r2SCAN predicts that Mn3Ni2PdAs3 [Amm2] has a bulk modulus K of 120 GPa.